Formula, Space group, Case, Method, Result
Pt2PdNiSi4, Pm, +0.75% biaxial strain in the (001) plane, GGA-PBEsol, longest Pd–neighbour distance in the first coordination sphere 2.861 angstrom; relative change in the (001) interplanar spacing -0.752 %
rhombohedral Ta₃Co₈Al, R3m, -, GGA-PBEsol, net spin moment 0.17 μB/atom